Q: What does HSE give for C12H14AgF6N6P in C2/c?
A: The calculated direct gap E_g^dir is 3.11 eV and the calculated band gap with SOC is 3.05 eV.

Task: estimate the HSE result for C20H5F5 in P-1.
Answer: calculated direct gap E_g^dir 2.54 eV and calculated band gap with SOC 2.54 eV

Q: What does HSE give for WOCl4 in I4?
A: The calculated direct gap E_g^dir is 3.00 eV, the calculated band gap with SOC is 2.86 eV and the calculated minimum vertical band gap in the presence of SOC is 2.89 eV.

Task: estimate the HSE result for Tl2MoF5 in C2/c.
Answer: calculated direct gap E_g^dir 3.02 eV

Task: estimate the HSE result for Ca(OH)Cl·4H2O in P-1.
Answer: calculated direct gap E_g^dir 6.29 eV and calculated band gap with SOC 6.29 eV

Q: What does HSE give for Eu4AmO(BO3)3 in Cm?
A: The calculated direct gap E_g^dir is 0.47 eV.

Task: estimate the HSE result for RbFeU2S4 in Cmcm.
Answer: calculated direct gap E_g^dir 0.50 eV

Q: What does HSE give for Ba2MoO5 in I4mm?
A: The calculated direct gap E_g^dir is 4.58 eV and the calculated band gap with SOC is 4.49 eV.

Q: What does HSE give for CaPb2UO6 in P2_1/c?
A: The calculated direct gap E_g^dir is 3.29 eV, the calculated band gap with SOC is 3.03 eV and the calculated minimum vertical band gap in the presence of SOC is 3.08 eV.

Q: What does HSE give for GaGeCl in Cmcm?
A: The calculated direct gap E_g^dir is 1.05 eV and the calculated band gap with SOC is 1.05 eV.

Task: estimate the HSE result for BaAmF5 in C2/c.
Answer: calculated direct gap E_g^dir 3.82 eV

Task: estimate the r²SCAN result for MgZnW2N4 in P-3m1.
Answer: calculated direct gap E_g^dir 2.04 eV and calculated band gap with SOC 0.93 eV

Task: estimate the HSE result for fingerite (Cu11V6O26).
Answer: calculated direct gap E_g^dir 3.21 eV

Q: What does r²SCAN give for K3UO2F5 in I4_1/a?
A: The calculated direct gap E_g^dir is 3.10 eV and the calculated band gap with SOC is 2.71 eV.

Q: What does HSE give for Na2BaThTe4 in P2/m?
A: The calculated direct gap E_g^dir is 1.88 eV, the calculated band gap with SOC is 1.64 eV and the calculated minimum vertical band gap in the presence of SOC is 1.64 eV.

Q: What does HSE give for Rb3TlCr2O8 in P-3m1?
A: The calculated direct gap E_g^dir is 3.76 eV, the calculated band gap with SOC is 3.65 eV and the calculated minimum vertical band gap in the presence of SOC is 3.66 eV.

Q: What does HSE give for RbLaCr2O8 in P4/nnc?
A: The calculated direct gap E_g^dir is 3.83 eV and the calculated band gap with SOC is 3.83 eV.

Task: estimate the HSE result for Ba2Ti6O11N2 in C2/m.
Answer: calculated direct gap E_g^dir 2.92 eV and calculated band gap with SOC 2.91 eV

Q: What does HSE give for Mg2TeSe in R3m?
A: The calculated direct gap E_g^dir is 2.63 eV, the calculated band gap with SOC is 2.34 eV and the calculated minimum vertical band gap in the presence of SOC is 2.34 eV.

Q: What does r²SCAN+rVV10 give for Pb3Ga2I8 in C2/m?
A: The calculated direct gap E_g^dir is 2.44 eV and the calculated band gap with SOC is 1.99 eV.

Task: estimate the r²SCAN+rVV10 result for C8H11FeO5 in P2_1/m.
Answer: calculated direct gap E_g^dir 1.69 eV

Q: What does HSE give for C2H9B3Cl2N4 in P-1?
A: The calculated direct gap E_g^dir is 5.50 eV and the calculated band gap with SOC is 5.42 eV.

Q: What does HSE give for FrRbSeO3 in P-3m1?
A: The calculated direct gap E_g^dir is 5.70 eV, the calculated band gap with SOC is 5.48 eV and the calculated minimum vertical band gap in the presence of SOC is 5.67 eV.

Q: What does HSE give for LiNbCoAl in F-43m?
A: The calculated direct gap E_g^dir is 1.57 eV and the calculated band gap with SOC is 0.92 eV.